Formula	System	Theory	Remark	ΔE_ads (negative for stable adsorption) [eV]	Adsorption energy relative to that on the clean surface (positive = destabilized) [eV]
atomic Cl adsorbed on Ru(0001) precovered with 15.7 Zn per nm²	1.02 nm² cell	r2SCAN+rVV10//rev-vdW-DF2	the same calculation in rev-vdW-DF2 missed its lab check on clean surfaces	-3.51	0.69
CH3CH(CH3)OH* on Cl-precovered Rh(111), 6.0 Cl nm⁻²	1.01 nm² cell	RPBE//rev-vdW-DF2	the same calculation in rev-vdW-DF2 missed its lab check on clean surfaces	0.19	0.13